Calculated properties

3R-MoS₂ (#160), As interstitial (Asᵢ), growth conditions chosen to minimise the dopant's formation energy, As chemical potential 0 eV referenced to the element by r2SCAN+rVV10 with HSE06 band edges (remark: a lower state may be missing; an unsure finite-size correction; not checked against measurements) -> ΔEf(q = +3) with the Fermi energy at the VBM 2.99 eV
polar orthorhombic ZrO₂, Pd interstitial (Pdᵢ), growth conditions chosen to minimise the dopant's formation energy, Pd chemical potential 0 eV referenced to the element by r2SCAN with HSE06 band edges (remark: a lower state may be missing; an unsure finite-size correction; not checked against measurements) -> ΔEf(q = +4) with the Fermi energy at the VBM -2.80 eV
rutile GeO2 (P42/mnm), interstitial N, in the growth that favours it most, with chemical potentials relative to the elements of -1.03 eV for N by r2SCAN with HSE06 band edges (remark: a lower state may be missing; not checked against measurements) -> ΔEf(q = +1) with the Fermi energy at the VBM 5.75 eV, ΔEf(q = 0) with the Fermi energy at the VBM 7.45 eV, ΔEf(q = -1) with the Fermi energy at the VBM 10.50 eV, formation energy with the Fermi level at midgap 7.45 eV
h-BN (P63/mmc), Mn on B's site, in the growth that favours it most, with chemical potentials relative to the elements of -0.42 eV for Mn and -1.77 eV for B by r2SCAN+rVV10 with HSE06 band edges (remark: not converged with the cell's size; an unsure finite-size correction; not checked against measurements) -> ΔEf(q = +2) with the Fermi energy at the VBM 1.66 eV
orthorhombic GeSe, C interstitial (Cᵢ), growth conditions chosen to minimise the dopant's formation energy, C chemical potential 0 eV referenced to the element by r2SCAN+rVV10 with HSE06 band edges (remark: a lower state may be missing; not checked against measurements) -> ΔEf(q = +3) with the Fermi energy at the VBM 3.66 eV, ΔEf(q = +2) with the Fermi energy at the VBM 3.10 eV, ΔEf(q = +1) with the Fermi energy at the VBM 3.33 eV, ΔEf(q = -1) with the Fermi energy at the VBM 4.17 eV, ΔEf(q = -2) with the Fermi energy at the VBM 4.69 eV, formation energy with the Fermi level at midgap 3.34 eV
alpha-As₂Te₃ (#12), In-on-As substitution (In(As)), 4i site, CN = 6 (Te), d_avg = 2.87 Å, optimal growth limit for incorporation, with μ_In − μ_In(elemental) = -1.04 eV and μ_As − μ_As(elemental) = 0 eV by r2SCAN+rVV10 with HSE06 band edges (remark: not checked against measurements) -> ΔEf(q = 0) with the Fermi energy at the VBM 0.20 eV, formation energy with the Fermi level at midgap 0.20 eV
GaAl7N8 (Cm), Cr on Al's site, an ordered alloy, on the 4b site with 4 N neighbours at a mean 1.89 Å, in the growth that favours it most, with chemical potentials relative to the elements of -0.46 eV for Cr and -1.97 eV for Al by r2SCAN with HSE06 band edges (remark: an unsure finite-size correction; not checked against measurements) -> ΔEf(q = +3) with the Fermi energy at the VBM -1.79 eV
HfZrO4 (Cmmm), Al on Hf's site, in the growth that favours it most, with chemical potentials relative to the elements of -6.62 eV for Al and -9.21 eV for Hf by r2SCAN with HSE06 band edges + a polaron self-interaction correction (remark: the host itself is unstable; the chemical potentials are unsure; not checked against measurements) -> ΔEf(q = 0) with the Fermi energy at the VBM 2.35 eV